Task: estimate the r²SCAN result for neutral Va_Sc in YScCu (#157) (27-atom cell).
Answer: max. displacement of host atoms 0.175 Å

Task: estimate the PBEsol result for the (101) face of Li2O (lithia) (#136) (12.4 Å film).
Answer: VBM depth below vacuum 4.0 eV

Task: estimate the HSE06 result for a Hf3Co2Cu(110) slab (#123) (4.4 Å film).
Answer: work function Φ 3.9 eV

Q: What does r2SCAN+rVV10 give for RbCrVCl6 (#149)?
A: The maximum spin magnetic moment on a single atom is 2.966 Bohr magnetons.